Computed values

ωB97M-V/C-PCM//B3LYP-D4 gives the H₂O₂-induced oxidation in water of the Si–Ge linkage in a SiH(GeH₃)(OH)–GeH₃ cluster representing SiGe (3 further explicit waters, etchant at 1 mol/L, multistep oxidation) (remark: this method missed its lab check; in ωB97M-V/SMD it lies below a neighboring minimum, so is no barrier from that side) a Gibbs energy of the first transition state relative to the separated reactants (Si-O forms and H transfer, 25 °C) of 74.1 kJ/mol and a Gibbs energy of the second transition state relative to the separated reactants (H transfer, 25 °C) of 73.0 kJ/mol.

DLPNO-CCSD(T)/CBS//B3LYP-D4 plus ωB97M-V/SMD solvation predicts that the acid hydrolysis of the Si–Br bond in Si(SiH₃)₃–Br (a cluster model of halogen-etched silicon) by H₃O⁺ in aqueous solution (3 further explicit waters, etchant at 1 mol/L, associative path) (remark: this method missed its lab check; no saddle was found, so a constrained structure stands in for it; probably too high, as the hydronium must stay beside the bond) has a Gibbs energy of the first transition state relative to the separated reactants (Si-O forms, 25 °C) of 66.9 kJ/mol and a Gibbs energy of the second transition state relative to the separated reactants (Si-Br breaks and H transfer, 25 °C) of 102.4 kJ/mol.

ωB97M-V/SMD//B3LYP-D4 gives the aqueous oxidation of the Si-H bond of Si(OSiH3)3-H (a cluster model of silicon's native oxide) by peracetic acid (3 further explicit waters, etchant at 1 mol/L, multistep oxidation) (remark: this method missed its lab check; in ωB97M-V/SMD it lies below a neighboring minimum, so is no barrier from that side) a Gibbs energy of the first transition state relative to the separated reactants (Si-O forms and H transfer, 25 °C) of 72.9 kJ/mol.

PBE0-D3(BJ)/SMD//B3LYP-D4 gives the aqueous-phase peracetic acid oxidation of the Ge-Si bond in a Ge(SiH₃)₂(OH)-SiH₃ cluster representing SiGe (3 further explicit waters, etchant at 1 mol/L, multistep oxidation) (remark: this method missed its lab check; the vibrations don't confirm a saddle) a Gibbs energy of the first transition state relative to the separated reactants (Si-O forms, 25 °C) of 69.4 kJ/mol.

LC-ωPBE-D3(BJ)/SMD//B3LYP-D4 predicts that the wet-etch step in which aqueous H₃PO₄ breaks the Ge-O bond of Ge(GeH₃)₃-OH (a cluster representing germanium) (3 further explicit waters, etchant at 1 mol/L, associative path) (remark: this method missed its lab check; no saddle was found, so a constrained structure stands in for it) has a Gibbs energy of the first transition state relative to the separated reactants (Ge-O forms, 25 °C) of 47.8 kJ/mol.

ωB97M-V/C-PCM//B3LYP-D4 predicts that Si(GeH₃)₂(OH)-H + H2O (aqueous Si-H cleavage, SiGe cluster model) (3 further explicit waters, in pure water, associative path) (remark: this method missed its lab check; in ωB97M-V/SMD it lies below a neighboring minimum, so is no barrier from that side) has a Gibbs energy of the first transition state relative to the separated reactants (Si-O forms and 2 H transfers, 25 °C) of 89.9 kJ/mol.

ωB97M-V/SMD//B3LYP-D4 predicts that HF attack on a SiH₂(OH)-SnH₃ cluster representing SiGeSn with Si–Sn bond rupture in aqueous medium (3 further explicit waters, etchant at 1 mol/L, associative path) (remark: this method missed its lab check; in ωB97M-V/SMD it lies below a neighboring minimum, so is no barrier from that side) has a Gibbs energy of the first transition state relative to the separated reactants (Si-F forms and 2 H transfers, 25 °C) of 52.8 kJ/mol and a Gibbs energy of the second transition state relative to the separated reactants (2 H transfers, 25 °C) of 51.0 kJ/mol.

r2SCAN-D4/SMD//B3LYP-D4 gives the attack of NH₃(aq) that breaks the Si–N bond of SiF₃-NHSiH₃ (a cluster representing silicon nitride) (3 further explicit waters, etchant at 1 mol/L, associative path) (remark: this method missed its lab check; no saddle was found, so a constrained structure stands in for it; in ωB97M-V/SMD it lies below a neighboring minimum, so is no barrier from that side) a Gibbs energy of the first transition state relative to the separated reactants (Si-O forms and H transfer, 25 °C) of 25.7 kJ/mol.

ωB97M-V/C-PCM//B3LYP-D4 predicts that OH⁻-induced Si–Si cleavage of Si(SiH₃)₂F-SiH₃ in water (cluster model for Si) (3 further explicit waters, etchant at 1 mol/L, associative path) (remark: this method missed its lab check; in ωB97M-V/SMD it lies below a neighboring minimum, so is no barrier from that side) has a Gibbs energy of the first transition state relative to the separated reactants (Si-O forms and H transfer, 25 °C) of 14.5 kJ/mol.

r2SCAN-D4/SMD//B3LYP-D4 gives the cleavage of the Si–O bond in the Hf silicate model cluster Si(OH)₃-OHf(OH)₃ by aqueous HF in the presence of H₃O⁺ (3 further explicit waters, etchant at 1 mol/L, its parts already together, associative path) (remark: this method missed its lab check; a structure keeps a stray imaginary mode; includes the metal's uptake of water; the metal may hold too few waters; forms with a further bridge, which can be much lower, were left out) a Gibbs energy of the first transition state relative to the separated reactants (Si-F forms and H transfer, 25 °C) of -46.2 kJ/mol.

ωB97M-V/SMD//B3LYP-D4 gives H₂SO₄ attack on a Si(OH)₃-OSiH₃ cluster representing SiO₂ with Si–O bond rupture in aqueous medium (3 further explicit waters, etchant at 1 mol/L, its parts already together, associative path) (remark: this method missed its lab check; in ωB97M-V/SMD it lies below a neighboring minimum, so is no barrier from that side) a Gibbs energy of the first transition state relative to the separated reactants (Si-O forms and 2 H transfers, 25 °C) of 59.5 kJ/mol.

r2SCAN-D4/SMD//B3LYP-D4 gives Si–Si bond breaking by HCl attack on Si(SiH₃)F₂-SiH₃ in water (cluster model for Si) (3 further explicit waters, etchant at 1 mol/L, its parts already together, associative path) (remark: this method missed its lab check; in ωB97M-V/SMD it lies below a neighboring minimum, so is no barrier from that side) a Gibbs energy of the first transition state relative to the separated reactants (Si-Cl forms and H transfer, 25 °C) of 21.1 kJ/mol.

r2SCAN-D4/SMD//B3LYP-D4 predicts that the aqueous cleavage of the Si-F bond of SiH2(SiH3)-F (a cluster model of silicon after a halogen's etch) by water (3 further explicit waters, in pure water, associative path) (remark: this method missed its lab check; no saddle was found, so a constrained structure stands in for it) has a Gibbs energy of the first transition state relative to the separated reactants (Si-O forms, 25 °C) of 24.1 kJ/mol.

ωB97M-V/C-PCM//B3LYP-D4 gives the aqueous cleavage of the Si-Si bond of Si(OSiH3)2(SiH3)-SiH3 (a cluster model of silicon under its native oxide) by F⁻ (3 further explicit waters, etchant at 1 mol/L, associative path) (remark: this method missed its lab check; no saddle was found, so a constrained structure stands in for it) a Gibbs energy of the first transition state relative to the separated reactants (Si-F forms, 25 °C) of 67.9 kJ/mol.

LC-ωPBE-D3(BJ)/SMD//B3LYP-D4 predicts that the acid hydrolysis of the Si–Cl bond in SiH₂(SiH₃)–Cl (a cluster model of halogen-etched silicon) by H₃O⁺ in aqueous solution (3 further explicit waters, etchant at 1 mol/L, associative path) (remark: this method missed its lab check; no saddle was found, so a constrained structure stands in for it; probably too high, as the hydronium must stay beside the bond) has a Gibbs energy of the first transition state relative to the separated reactants (Si-O forms, 25 °C) of 52.1 kJ/mol.

ωB97M-V/C-PCM//B3LYP-D4 predicts that the aqueous cleavage of the Si-H bond of Si(OSiH3)3-H (a cluster model of silicon's native oxide) by water (helped by H3PO4) (3 further explicit waters, etchant at 1 mol/L, associative path) (remark: this method missed its lab check; in ωB97M-V/SMD it lies below a neighboring minimum, so is no barrier from that side) has a Gibbs energy of the first transition state relative to the separated reactants (Si-O forms, 25 °C) of 70.7 kJ/mol.

ωB97M-V/SMD//B3LYP-D4 predicts that HO₂⁻-mediated Ge–H bond oxidation of the SiGe model cluster Ge(SiH₃)₂(OH)–H in aqueous solution (3 further explicit waters, etchant at 1 mol/L, multistep oxidation) (remark: this method missed its lab check; no saddle was found, so a constrained structure stands in for it) has a Gibbs energy of the first transition state relative to the separated reactants (Ge-O forms, 25 °C) of 26.6 kJ/mol.

ωB97M-V/SMD//B3LYP-D4 gives the aqueous oxidation of the Ge-H bond of Ge(SiH3)F2-H (a cluster model of SiGe) by peracetic acid (3 further explicit waters, etchant at 1 mol/L, multistep oxidation) (remark: this method missed its lab check; in ωB97M-V/SMD it lies below a neighboring minimum, so is no barrier from that side) a Gibbs energy of the first transition state relative to the separated reactants (Ge-O forms and H transfer, 25 °C) of 28.2 kJ/mol.

LC-ωPBE-D3(BJ)/SMD//B3LYP-D4 predicts that the aqueous cleavage of the B-O bond of BF2-OSi(OH)3 (a cluster model of borosilicate glass) by OH⁻ (3 further explicit waters, etchant at 1 mol/L, associative path) (remark: this method missed its lab check; no saddle was found, so a constrained structure stands in for it) has a Gibbs energy of the first transition state relative to the separated reactants (B-O forms and 2 H transfers, 25 °C) of -14.9 kJ/mol and a Gibbs energy of the second transition state relative to the separated reactants (B-O breaks, 25 °C) of -14.5 kJ/mol.

LC-ωPBE-D3(BJ)/SMD//B3LYP-D4 gives the aqueous cleavage of the Ga-O bond of Ga(OH)2(H2O)-OGa(OH)2(H2O) (a cluster model of Ga2O3) by HBr (3 further explicit waters, etchant at 1 mol/L, its parts already together, a path on which the metal first binds the new group) (remark: this method missed its lab check; in ωB97M-V/SMD it lies below a neighboring minimum, so is no barrier from that side; includes the metal's uptake of water; the metal may hold too few waters; forms with a further bridge, which can be much lower, were left out) a Gibbs energy of the first transition state relative to the separated reactants (Ga-Br forms, 25 °C) of -15.1 kJ/mol.

LC-ωPBE-D3(BJ)/SMD//B3LYP-D4 gives Si-Ge bond breaking by F⁻(aq) in SiGe modeled as a Si(GeH₃)F₂-GeH₃ cluster (3 further explicit waters, etchant at 1 mol/L, associative path) (remark: this method missed its lab check; no saddle was found, so a constrained structure stands in for it) a Gibbs energy of the first transition state relative to the separated reactants (Si-F forms, 25 °C) of 33.9 kJ/mol.

r2SCAN-D4/SMD//B3LYP-D4 predicts that the aqueous reaction in which water, with the aid of HF, breaks the Si-Br bond on post-halogen-etch silicon (modeled as the cluster SiH(SiH₃)₂-Br) (3 further explicit waters, etchant at 1 mol/L, associative path) (remark: this method missed its lab check; no saddle was found, so a constrained structure stands in for it) has a Gibbs energy of the first transition state relative to the separated reactants (Si-O forms, 25 °C) of 32.3 kJ/mol.

ωB97M-V/SMD//B3LYP-D4 gives H₃PO₄ attack on a SiF₃-OSiH₃ cluster representing SiO₂ with Si–O bond rupture in aqueous medium (3 further explicit waters, etchant at 1 mol/L, associative path) (remark: this method missed its lab check; in ωB97M-V/SMD it lies below a neighboring minimum, so is no barrier from that side) a Gibbs energy of the first transition state relative to the separated reactants (Si-O forms, 25 °C) of 23.4 kJ/mol and a Gibbs energy of the third transition state relative to the separated reactants (H transfer, 25 °C) of 15.1 kJ/mol.

PBE0-D3(BJ)/SMD//B3LYP-D4 predicts that aqueous Si-Ge scission with NH₂O⁻ as the etching species (SiH₂(GeH₃)-GeH₃ cluster for SiGe) (3 further explicit waters, etchant at 1 mol/L, associative path) (remark: this method missed its lab check; no saddle was found, so a constrained structure stands in for it) has a Gibbs energy of the first transition state relative to the separated reactants (Si-O forms, 25 °C) of 31.4 kJ/mol.

LC-ωPBE-D3(BJ)/SMD//B3LYP-D4 gives Ge–H bond cleavage in GeF₃-H by HF in aqueous solution (3 further explicit waters, etchant at 1 mol/L, associative path) (remark: this method missed its lab check; no saddle was found, so a constrained structure stands in for it) a Gibbs energy of the first transition state relative to the separated reactants (Ge-O forms, 25 °C) of 35.4 kJ/mol.

PBE0-D3(BJ)/SMD//B3LYP-D4 predicts that the wet-etch step in which aqueous OH⁻ cleaves the SiC or SiCO model cluster SiF₃-CH(SiH₃)₂ at the Si-C bond (3 further explicit waters, etchant at 1 mol/L, associative path) (remark: this method missed its lab check; no saddle was found, so a constrained structure stands in for it) has a Gibbs energy of the first transition state relative to the separated reactants (Si-O forms, 25 °C) of 40.4 kJ/mol.

LC-ωPBE-D3(BJ)/SMD//B3LYP-D4 predicts that the H₂O₂-induced oxidation in water of the Si–Ge linkage in a SiH(SiH₃)₂–GeH₃ cluster representing SiGe (3 further explicit waters, etchant at 1 mol/L, multistep oxidation) (remark: this method missed its lab check; in ωB97M-V/SMD it lies below a neighboring minimum, so is no barrier from that side) has a Gibbs energy of the first transition state relative to the separated reactants (Si-O forms and 2 H transfers, 25 °C) of 108.0 kJ/mol.

r2SCAN-D4/SMD//B3LYP-D4 gives the aqueous cleavage of the Si-F bond of Si(OSiH3)3-F (a cluster model of fluorinated SiO2) by water (helped by HF) (3 further explicit waters, etchant at 1 mol/L, associative path) (remark: this method missed its lab check; in ωB97M-V/SMD it lies below a neighboring minimum, so is no barrier from that side) a Gibbs energy of the first transition state relative to the separated reactants (Si-O forms and H transfer, 25 °C) of 57.0 kJ/mol.

PBE0-D3(BJ)/SMD//B3LYP-D4 gives NH₃ attack on a Ge(SiH₃)(OH)₂-SiH₃ cluster representing SiGe with Ge–Si bond rupture in aqueous medium (3 further explicit waters, etchant at 1 mol/L, direct path with no adduct) (remark: this method missed its lab check; no saddle was found, so a constrained structure stands in for it) a Gibbs energy of the first transition state relative to the separated reactants (Ge-N forms and Ge-Si breaks, 25 °C) of 136.2 kJ/mol.

LC-ωPBE-D3(BJ)/SMD//B3LYP-D4 gives the GeH(GeH₃)F-H + CH3CO3H reaction (Ge–H oxidation in water, Ge cluster model) (3 further explicit waters, etchant at 1 mol/L, multistep oxidation) (remark: this method missed its lab check; no saddle was found, so a constrained structure stands in for it) a Gibbs energy of the first transition state relative to the separated reactants (Ge-O forms, 25 °C) of 29.5 kJ/mol.

PBE0-D3(BJ)/SMD//B3LYP-D4 gives Si–Si scission by OH⁻(aq) at SiHF-Si in a Si(100) cluster model (edge site, H-terminated Si10 cage) (3 further explicit waters, etchant at 1 mol/L, associative path) (remark: this method missed its lab check; in ωB97M-V/SMD it lies below a neighboring minimum, so is no barrier from that side) a Gibbs energy of the first transition state relative to the separated reactants (Si-O forms and 2 H transfers, 25 °C) of 43.6 kJ/mol.

r2SCAN-D4/SMD//B3LYP-D4 predicts that the aqueous cleavage of the Ge-O bond of GeH3-OH by HF with H3O⁺ (3 further explicit waters, etchant at 1 mol/L, its parts already together, associative path) (remark: this method missed its lab check; in ωB97M-V/SMD it lies below a neighboring minimum, so is no barrier from that side) has a Gibbs energy of the first transition state relative to the separated reactants (Ge-F forms and H transfer, 25 °C) of 15.7 kJ/mol.